Simulation summary

[r2SCAN] RhGa₂Al₆ (No. 189): bulk modulus = 89 GPa
[PBEsol] BaCaRuAlO₆ (No. 216) (remark: not the ground state): bulk modulus = 176 GPa
[PBEsol] CoPtRu₂Al₄ (No. 99): bulk modulus = 207 GPa
[MACE-MPA-0 (machine-learned potential)] Ir₈FeCo (No. 65): bulk modulus = 336 GPa
[N12] BeO (Fm-3m): bulk modulus = 256 GPa; vs experiment: BeO (P63mc): bulk modulus = 220.1 GPa (298 K, isothermal)
[PET-MAD-S 1.6 (machine-learned potential)] Y₃CuAg₂Mg₃ (No. 189): bulk modulus = 55 GPa
[MACE-MPA-0 (machine-learned potential)] LaCoNiAs₂ (No. 129): bulk modulus = 117 GPa
[PBEsol] LuYAsSb (No. 160), at the lattice parameters of LaYAsSb: bulk modulus = 44 GPa
[MACE-MPA-0 (machine-learned potential)] ScZnIn₂ (No. 123): bulk modulus = 61 GPa
[PBEsol] Na₉PTe₃ (No. 221): bulk modulus = 22 GPa
[HSE06] BeSnPSb (No. 9): bulk modulus = 65 GPa
[SevenNet-l3i5 (machine-learned potential)] Ca₅O₄Se (No. 12): bulk modulus = 57 GPa
[PET-MAD-S 1.6 (machine-learned potential)] ordered In₀.₆Ga₀.₄P₀.₄Sb₀.₆ (No. 5): bulk modulus = 53 GPa
[r2SCAN] Sc₂Ni₉Ga (No. 123) (remark: doubtful): bulk modulus = 173 GPa
[PET-OMat-S (machine-learned potential)] Be₈Ta₃Ti (No. 69): bulk modulus = 153 GPa
[PET-MAD-S 1.6 (machine-learned potential)] BaAl₂S₄ (No. 97): bulk modulus = 36 GPa
[HSE06] MgYRh₂Ge₂ (No. 164): bulk modulus = 115 GPa
[HSE06] NaLiNb2S4 (P-3m1): bulk modulus = 87 GPa
[PET-OMat-S (machine-learned potential)] MgHfCo2 (Fm-3m): bulk modulus = 136 GPa
[PET-MAD-S 1.6+D3(BJ) (machine-learned potential)] NaBiS₂ (No. 65): bulk modulus = 48 GPa
[MACE-MPA-0 (machine-learned potential)] Ca2SrUO6 (R-3): bulk modulus = 90 GPa
[PET-MAD-S 1.6 (machine-learned potential)] PdGe (No. 63), at the lattice parameters of PdSb: bulk modulus = 43 GPa
[r2SCAN] FePt₂Pd (No. 47): bulk modulus = 222 GPa
[PET-OMat-S (machine-learned potential)] PdCr₂Te₄ (No. 12) (remark: not the ground state): bulk modulus = 51 GPa
[PBEsol] PtAg₂Sn₄ (No. 12): bulk modulus = 86 GPa
[r2SCAN] PbBiAsS5 (P-1): bulk modulus = 19 GPa
[r²SCAN+D3(BJ)] PtSe₂ (No. 166): bulk modulus = 45 GPa
[PBEsol] Eu₃Bi₂ (No. 167): bulk modulus = 24 GPa
[N12] Sr₂AgBi (No. 225): bulk modulus = 32 GPa
[PBEsol] MnIn (No. 123): bulk modulus = 97 GPa
[r²SCAN+D3(BJ)] CSe₂ (No. 64), external pressure of 4 GPa: bulk modulus = 27 GPa
[MACE-MPA-0 (machine-learned potential)] Hg₂ZnSeTe₂ (No. 156): bulk modulus = 39 GPa